DFT results

Crystal & Space group & System & Functional & Mean atomic volume [Å³/atom] \\
\hline
CuAu-ordered GaP0.5As0.5 & - & biaxial ε∥ = +0.5%, (001) plane & PET-OMAD-S (machine-learned potential) & 21.5 \\
monoclinic V2CoSe4 & C2/m & uniaxial strain ε = +2% along [100] & DFT (LDA) & 16.0 \\